DFT results

| crystal | symmetry | system | functional | remark | surface formation energy [J/m²] | measured |
|---|---|---|---|---|---|---|
| Pt7Cu | Fm-3m, no. 225 | (1 1 1) facet | DFT-r2SCAN | - | 1.72 | - |
| Sr3NiNb2O9 | P-3m1 | (11-20) surface | DFT-r2SCAN | - | 1.25 | - |
| orthorhombic ZnSnN2 | Pna21, no. 33 | (1 1 0) facet | r2SCAN+rVV10 | - | 1.78 | - |
| BaSiTeO6 | P312, no. 149 | (2-1-12) facet | r2SCAN+rVV10 | - | 1.00 | - |
| Li2O | Pnma, no. 62 | (0 0 1) facet | DFT-r2SCAN | - | 0.71 | - |
| Mg2InSbN4 | Pmn21 | (110) surface | DFT-r2SCAN | - | 1.42 | - |
| hexagonal LuFeO3 | P63cm, no. 185 | (10-10) facet | DFT-r2SCAN | - | 1.23 | - |
| Fe3B2 | P4/mbm, no. 127 | (1 1 1) facet | DFT-r2SCAN | - | 2.89 | - |
| Th2TiAl3 | R-3m, no. 166 | (11-23) facet | DFT-r2SCAN | - | 1.43 | - |
| Cu6Al5 | Cm, no. 8 | (1 1 1) facet | DFT-r2SCAN | - | 1.17 | - |
| BiInTe | P-3m1, no. 164 | (10-10) facet | r2SCAN+rVV10 | perhaps lowered by a distortion | 0.54 | - |
| Zr3SnO8 | P1, no. 1 | (1 1 1) facet | DFT-r2SCAN | - | 1.39 | - |
| MnCuGa | Imma | (110) surface | DFT-r2SCAN | - | 1.47 | - |
| BaMg2O3 | Immm, no. 71 | (0 1 0) facet | DFT-r2SCAN | - | 1.02 | - |
| LaPtSi2 | Cmcm, no. 63 | (0 0 1) facet | DFT-r2SCAN | - | 1.23 | - |
| Ti5S4 | I4/m, no. 87 | (1 2 0) facet | DFT-r2SCAN | - | 0.88 | - |
| Mn12Ge5 | R32, no. 155 | (10-11) facet | DFT-r2SCAN | - | 1.36 | - |
| ZnTi4N3 | P63/mmc, no. 194 | (10-11) facet | DFT-r2SCAN | - | 1.99 | - |
| SiTe | Cmc21, no. 36 | (0 1 0) facet | r2SCAN+rVV10 | - | 0.16 | - |
| A15 Nb3Pt | Pm-3n, no. 223 | (2 1 1) facet | DFT-r2SCAN | - | 2.54 | - |
| L12 Fe3Ga | - | (1 0 0) facet | DFT-r2SCAN | - | 2.22 | - |
| CaH4As2O8 | P-1 | (010) surface | DFT-r2SCAN | - | 0.33 | - |
| zinc-blende ZnSe | F-43m | (110) surface | r2SCAN+rVV10 | - | 0.56 | surface energy 0.6 J/m² ((110) face, fracture energy, fracture experiments) |
| YIn2Sn | P4/mmm, no. 123 | (0 0 1) facet | r2SCAN+rVV10 | - | 0.89 | - |